First-principles data

At the hybrid DFT (HSE06) level, AuAlI4 (space group No. 82) shows a calculated band gap of 3.45 eV.